First-principles data

Task: estimate the PBEsol result for lithium fluoride (+0.5% uniaxial strain along [001]).
Answer: lowest optical-branch frequency at the BZ center (negative for an imaginary mode) 287.8 cm⁻¹

Task: estimate the MACE-MPA-0 (machine-learned potential) result for Ta2VMoC2 (space group No. 156).
Answer: lowest optical-branch frequency at the BZ center (negative for an imaginary mode) 68.60 cm⁻¹